Computed values

crystal	case	functional	remark	result
amorphous Ta3N5	reaction Ta-N + H2S → Ta-SH + H-N of one molecule with one Ta-N bond, at one 2.01 Å bond picked for a low transition state and as typical, with the attacked Ta bonded to 5 N, and the leaving N to 3 Ta at angles of 101° and 141° to the bond	rev-vdW-DF2 on r²SCAN+rVV10 geometries	the same calculation in r2SCAN+rVV10 missed its lab check on reaction energies; a learned potential made the glass; other bonds change too; the search is unsure in glasses with a metal; the molecule falls apart with no barrier; the attacked bond doesn't fully break; includes a lasting rearrangement of the glass	reaction energy (from the free gas and the empty glass, negative if favourable) 0.03 eV
the reaction N2H4* → 2 NH2* on Rh(111) precovered with 9.9 CO per nm²	1.01 nm² cell	RPBE//rev-vdW-DF2	not checked against measurements	reaction energy (each species adsorbed separately) -0.20 eV
a-SiO2 with 4.1 F atoms/nm²	etch step (*O)3SiF + CH3F(g) → (*O)2SiF2 + *OCH3 (CH3F breaking the Si-O back bond), Si site, starting coordination 1 F (1.56 Å) + 3 O (1.61, 1.62, 1.64 Å), rupture of the 1.61 Å bond, lateral cell area 1.45 nm²	r²SCAN+rVV10	not checked against measurements; one patch of a glass that a learned potential made; one site of one small amorphous model; other bonds change too; the surface is metastable, as it has a lower form	reaction energy (from the separated reactants to the product) 0.54 eV
reaction Al(dmap)I2* → Al(dmap)I* + I* on Al-terminated NiAl(100)	dmap: 1-dimethylamino-2-propoxide	optB88-vdW//rev-vdW-DF2	this method puts whole depositions too far uphill	reaction energy (each species adsorbed separately) -0.24 eV